{"compound": "BiNa₂O₆Ta", "space_group": "R3", "system": "Cd incorporated on the Na sublattice (CdNa) (site 2 of 2), 1 out of 8", "method": "GGA-PBEsol", "energy of substitution [eV]": 1.16}
{"compound": "AgCsO", "space_group": "I4/mmm", "system": "neutral vacancy on the Ag sublattice (VAg), 36-site supercell", "method": "HSE06 hybrid DFT", "calculated largest energy gap near the Fermi level [eV]": 2.139, "calculated energy gap between occupied and unoccupied states [eV]": 0.207, "total spin moment m_s of the cell [Bohr magnetons]": 1, "maximum spin magnetic moment on a single atom [Bohr magnetons]": 0.421}
{"compound": "InMg₅Pt₆", "space_group": "Immm", "method": "r2SCAN meta-GGA", "DOS within ~0.4 eV of E_F [states/eV per atom]": 0.212}
{"compound": "AsGaIn₄P₄(100)", "space_group": "Imm2", "system": "thickness t = 6.2 Å", "method": "HSEsol", "ionisation energy [eV]": 5.46}